Calculated properties

We ran transition-state theory on rev-vdW-DF2//r2SCAN+rVV10 on dimethylbis(methylcyclopentadienyl)hafnium adsorbed on a full inhibitor layer of acetylacetone (enol) (bound by Hacac + NH2* → C5H7O2* + NH3; 3.4 per nm²), less one molecule per cell, on amorphous Si3N4 with 4.3 NH2 and 4.3 NH per nm² (1.16 nm² cell) (remark: not checked against measurements; one patch of a glass that a learned potential made; the slab has a lower form; with estimated vibrations) and found that its Arrhenius activation energy of molecular desorption at 250 °C is 0.70 eV, its log10 of the rate constant for non-dissociative desorption in s⁻¹ at 150 °C is 10.1, its log10 of the rate constant for non-dissociative desorption in s⁻¹ at 250 °C is 11.7 and its log10 of the rate constant for non-dissociative desorption in s⁻¹ at 350 °C is 12.7.

When MoCl5 adsorbed on a full inhibitor layer of tris(dimethylamino)(methyl)silane (bound by SiMe(NMe2)3 + H* → SiC5H15N2* + C2H7N; 1.4 per nm²) on a-SiO$_2$ (4.1 OH/nm²) (1.45 nm² of surface per supercell) is calculated with transition-state theory on HSE06-D3(BJ)//r2SCAN+rVV10 (remark: not checked against measurements; its electronic state is in doubt; one patch of a glass that a learned potential made; the adsorbed precursor is ionized, so this holds only at about one per cell; the slab has a lower form; with estimated vibrations), the Arrhenius activation energy of molecular desorption at 400 °C is 0.58 eV, the log10 of the rate constant for non-dissociative desorption in s⁻¹ at 250 °C is 10.9, the log10 of the rate constant for non-dissociative desorption in s⁻¹ at 400 °C is 12.2 and the log10 of the rate constant for non-dissociative desorption in s⁻¹ at 550 °C is 12.9.

We ran transition-state theory on optB88-vdW//r2SCAN+rVV10 on (dimethylamino)trimethylsilane adsorbed on bare Ru(10-10) (0.92 nm² cell) (remark: not checked against measurements; its electronic state is in doubt; r2SCAN+rVV10's magnetism here may be an artefact) and found that its Arrhenius activation energy of molecular desorption at 250 °C is 1.58 eV, its log10 of the rate constant for non-dissociative desorption in s⁻¹ at 150 °C is 0.2, its log10 of the rate constant for non-dissociative desorption in s⁻¹ at 250 °C is 3.8, its log10 of the rate constant for non-dissociative desorption in s⁻¹ at 350 °C is 6.2 and its log10 of the rate constant for non-dissociative desorption in s⁻¹ at 450 °C is 8.0.

We ran transition-state theory on optB88-vdW//r2SCAN+rVV10 on MoCl5 adsorbed on a full inhibitor layer of C6H6 (bound by C6H6 → C6H5* + ½ H2; 2.6 per nm²) on bare Mo(110) (1.54 nm² cell) (remark: not checked against measurements; the adsorbed precursor is ionized, so this holds only at about one per cell; with estimated vibrations) and found that its Arrhenius activation energy of molecular desorption at 400 °C is 1.53 eV, its log10 of the rate constant for non-dissociative desorption in s⁻¹ at 250 °C is 2.1, its log10 of the rate constant for non-dissociative desorption in s⁻¹ at 400 °C is 5.4 and its log10 of the rate constant for non-dissociative desorption in s⁻¹ at 550 °C is 7.5.

We ran transition-state theory on r2SCAN+rVV10 on Mo(CO)6 adsorbed on a full inhibitor layer of 3-hexyne (bound by hexyne → C6H9* + ½ H2; 3.4 per nm²), less one molecule per cell, on bare (110) face of tungsten (1.48 nm² of surface per supercell) (remark: not checked against measurements; the adsorbed molecule has taken so much charge that it has all but reacted; with estimated vibrations) and found that its Arrhenius activation energy of molecular desorption at 250 °C is 4.06 eV, its log10 A (s⁻¹), molecular desorption, 250 °C is 19.5, its log10 of the rate constant for non-dissociative desorption in s⁻¹ at 150 °C is -28.9, its log10 of the rate constant for non-dissociative desorption in s⁻¹ at 250 °C is -19.6 and its log10 of the rate constant for non-dissociative desorption in s⁻¹ at 350 °C is -13.3.